{"formula": "Ir7Ni", "sg": "Fm-3m", "case": "+3% uniaxial strain along [110]", "xc": "OFR2", "theoretical band gap [eV]": 0.0}
{"formula": "Ir3Te4", "sg": "R-3m", "case": "-0.8% biaxial strain in the (11-20) plane", "xc": "BLYP", "theoretical band gap [eV]": 0.0}
{"formula": "Hf5N4", "sg": "I4/m", "case": "-3.6% biaxial strain in the (110) plane", "xc": "DFT (PBEsol)", "theoretical band gap [eV]": 0.0}
{"formula": "Ti2ZrHfSe8", "case": "two-dimensional (2D) nanosheet", "xc": "DFT-LDA", "theoretical band gap [eV]": 0.0}
{"formula": "C7H8N4S", "sg": "P21", "case": "-2% biaxial strain in the (001) plane", "xc": "RS-DDH", "theoretical band gap [eV]": 4.8}
{"formula": "RhScGe", "sg": "P-62m", "case": "+1.6% uniaxial strain along [11-20]", "xc": "HSE06 hybrid DFT", "theoretical band gap [eV]": 0.0}
{"formula": "Ag2BaSiSe2Te2", "sg": "Fmm2", "case": "+2% uniaxial strain along [001]", "xc": "HSE06 hybrid DFT", "theoretical band gap [eV]": 1.4}
{"formula": "Nb2Mn4GeSi", "sg": "P4/mmm", "xc": "HSE06 hybrid DFT", "theoretical band gap [eV]": 0.0}
{"formula": "B4AlP3Sb2", "sg": "Imm2", "xc": "DFT (PBEsol)", "theoretical band gap [eV]": 0.0}
{"formula": "C14H12CoN2O10", "sg": "P-1", "xc": "SCAN", "remark": "doubtful: the run may have ended in a false, metastable or unconverged electronic or spin state", "theoretical band gap [eV]": 0.3}
{"formula": "LuNi5", "sg": "P6/mmm", "case": "+1% uniaxial strain along [0001]", "xc": "r2SCAN meta-GGA", "theoretical band gap [eV]": 0.0}
{"formula": "SnAl4GeTe2", "sg": "I-4", "case": "-2.4% uniaxial strain along [110]", "xc": "HSE06 hybrid DFT", "theoretical band gap [eV]": 1.4}
{"formula": "Au7Pd2In2", "sg": "Immm", "xc": "TASK", "theoretical band gap [eV]": 0.0}
{"formula": "γ-WO3", "observed": "band gap = 2.8 eV (approximate)", "xc": "HISS", "theoretical band gap [eV]": 3.5}
{"formula": "delta-SnAu", "observed": "band gap = 0 eV (B8_1, a metal, no gap)", "xc": "HISS+SOC", "theoretical band gap [eV]": 0.0}
{"formula": "Ta3CrAl2C2", "sg": "P3m1", "case": "+3% biaxial strain in the (0001) plane", "xc": "HSE06 hybrid DFT", "theoretical band gap [eV]": 0.0}
{"formula": "Al3GaN2Sb2", "sg": "Pm", "xc": "HSE06 hybrid DFT", "theoretical band gap [eV]": 0.0}
{"formula": "B4NP2As", "sg": "P3m1", "xc": "optPBE-vdW", "remark": "doubtful: the gap is so narrow that the bands may be crossed or inverted", "theoretical band gap [eV]": 0.1}
{"formula": "CrAgRb2I6", "sg": "P-3m1", "xc": "HSE06 hybrid DFT", "theoretical band gap [eV]": 1.7}
{"formula": "PtGe6S2Se5", "sg": "C2/m", "case": "at 0.5 GPa", "xc": "WC", "theoretical band gap [eV]": 0.0}
{"formula": "VHfS3Te", "sg": "P3m1", "xc": "rev-vdW-DF2", "theoretical band gap [eV]": 0.0}
{"formula": "W4CrSc", "sg": "Cm", "case": "at 1.5 GPa", "xc": "HSE12", "theoretical band gap [eV]": 0.0}
{"formula": "H3GaNF3", "sg": "Aem2", "xc": "r2SCAN meta-GGA", "theoretical band gap [eV]": 6.3}
{"formula": "M-type TaLuO4", "xc": "HSE06 hybrid DFT", "theoretical band gap [eV]": 5.7}